Computed values

compound & space group & case & theory & result \\
\hline
Pd3Au4Bi & I4/mmm & 197Au Mössbauer spectrum & r2SCAN meta-GGA & nuclear quadrupole splitting of Au -0.58 mm/s; zz component of the Au electric-field-gradient tensor in its principal axis system -5.11 ×10²¹ V/m²; η of the EFG at Au 0.67 \\
CsAuH₄ & No. 15 & 197Au Mössbauer spectroscopy & r2SCAN meta-GGA & nuclear quadrupole splitting of Au 10.39 mm/s; zz component of the Au electric-field-gradient tensor in its principal axis system 97.9 ×10²¹ V/m²; η of the EFG at Au 0.01 \\
Mg2IrCu & P4/mmm & 193Ir Mössbauer spectrum & r2SCAN meta-GGA & nuclear quadrupole splitting of Ir -2.45 mm/s; zz component of the Ir electric-field-gradient tensor in its principal axis system -15.9 ×10²¹ V/m²; η of the EFG at Ir 0.00 \\
CsYAuTe₃ & No. 63 & 197Au Mössbauer spectroscopy & r2SCAN+rVV10 & nuclear quadrupole splitting of Au -1.05 mm/s; zz component of the Au electric-field-gradient tensor in its principal axis system -9.00 ×10²¹ V/m²; η of the EFG at Au 0.78 \\
Ag4AuGa3 & I4/mmm & 197Au Mössbauer spectrum & r2SCAN meta-GGA & nuclear quadrupole splitting of Au -0.78 mm/s; zz component of the Au electric-field-gradient tensor in its principal axis system -7.37 ×10²¹ V/m²; η of the EFG at Au 0.00 \\
AuAsF₆ & No. 206 & 197Au Mössbauer spectroscopy & r2SCAN meta-GGA & nuclear quadrupole splitting of Au 1.01 mm/s; zz component of the Au electric-field-gradient tensor in its principal axis system 9.49 ×10²¹ V/m²; η of the EFG at Au 0.00 \\
Ba2Pt4AuGe3 & P-4m2 & 197Au Mössbauer spectrum & r2SCAN meta-GGA & nuclear quadrupole splitting of Au 0.85 mm/s; zz component of the Au electric-field-gradient tensor in its principal axis system 8.02 ×10²¹ V/m²; η of the EFG at Au 0.00 \\
Sr₃IrAg & No. 12 & 193Ir Mössbauer spectroscopy & r2SCAN meta-GGA & nuclear quadrupole splitting of Ir 0.74 mm/s; zz component of the Ir electric-field-gradient tensor in its principal axis system 4.48 ×10²¹ V/m²; η of the EFG at Ir 0.66 \\
Ti3MoIr2 & P4/mmm & 193Ir Mössbauer spectrum & r2SCAN meta-GGA & nuclear quadrupole splitting of Ir -3.01 mm/s; zz component of the Ir electric-field-gradient tensor in its principal axis system -19.5 ×10²¹ V/m²; η of the EFG at Ir 0.00 \\
AuIn5Te8 & C2 & 197Au Mössbauer spectrum & r2SCAN+rVV10 & nuclear quadrupole splitting of Au 0.26 mm/s; zz component of the Au electric-field-gradient tensor in its principal axis system 2.47 ×10²¹ V/m²; η of the EFG at Au 0.07 \\
LiAuSn & No. 194 & 197Au Mössbauer spectroscopy & r2SCAN meta-GGA & nuclear quadrupole splitting of Au 2.06 mm/s; zz component of the Au electric-field-gradient tensor in its principal axis system 19.4 ×10²¹ V/m²; η of the EFG at Au 0.00 \\
Ba₈NiPdAu₂ & No. 10 & 197Au Mössbauer spectroscopy & r2SCAN meta-GGA & nuclear quadrupole splitting of Au 0.90 mm/s; zz component of the Au electric-field-gradient tensor in its principal axis system 8.15 ×10²¹ V/m²; η of the EFG at Au 0.53 \\